## 3R-MoS2 in R3m, 2D form, 3L
rVV10 results
mean distance to the nearest neighbour: 2.435 Å
height between the outermost atoms: 15.50 Å
mean spacing of the layers: 6.175 Å

## InGa2PAs2 (11-20) in P3m1, film thickness 6.1 Å
DFT-PBEsol results
mean distance to the nearest neighbour: 2.426 Å
distance between the film's outermost nuclei: 4.881 Å
shortest distance between two atoms: 2.323 Å

## WC-type WN (11-20), film thickness 11.4 Å
DFT-PBEsol results
mean distance to the nearest neighbour: 2.132 Å
distance between the film's outermost nuclei: 9.803 Å
shortest distance between two atoms: 2.084 Å

## HfO2 (100) in Pca2_1, film thickness 10.4 Å
DFT (r2SCAN) results
mean distance to the nearest neighbour: 1.995 Å
distance between the film's outermost nuclei: 10.14 Å
shortest distance between two atoms: 1.952 Å

## Li2HfO3 (100) in C2/m, film thickness 18.7 Å
DFT (LDA) results
mean distance to the nearest neighbour: 1.966 Å
distance between the film's outermost nuclei: 16.71 Å
shortest distance between two atoms: 1.872 Å

## SnPb2CGe2 (100) in I-4m2, film thickness 4.2 Å
DFT-PBEsol results
mean distance to the nearest neighbour: 2.416 Å
distance between the film's outermost nuclei: 4.567 Å
shortest distance between two atoms: 2.150 Å

## hexagonal La2O3 (0001), film thickness 12.4 Å
DFT-PBE results
mean distance to the nearest neighbour: 2.436 Å
distance between the film's outermost nuclei: 10.47 Å
shortest distance between two atoms: 2.356 Å

## CuO in P42/mmc, (101) surface, 5.1 Å film
DFT-PBEsol results
mean distance to the nearest neighbour: 1.837 Å
distance between the film's outermost nuclei: 3.485 Å
shortest distance between two atoms: 1.813 Å

## MnP-type PdSi in Pnma, (010) surface, 3.4 Å film
DFT-PBEsol results
mean distance to the nearest neighbour: 2.327 Å
distance between the film's outermost nuclei: 1.405 Å
shortest distance between two atoms: 2.327 Å

## NaCl-type CdSe (001), film thickness 14.3 Å
DFT-PBE results
mean distance to the nearest neighbour: 2.819 Å
distance between the film's outermost nuclei: 11.65 Å
shortest distance between two atoms: 2.771 Å

## Bi4Sb2Te9 in C2/m, 2D form, 1L
r²SCAN+D3(BJ) results
mean distance to the nearest neighbour: 3.050 Å
height between the outermost atoms: 7.570 Å
lattice constant a: 4.340 Å
lattice constant b: 22.55 Å

## Pt2GeSi (100) in Pmn2_1, film thickness 7.3 Å
DFT-PBEsol results
mean distance to the nearest neighbour: 2.403 Å
distance between the film's outermost nuclei: 5.833 Å
shortest distance between two atoms: 2.340 Å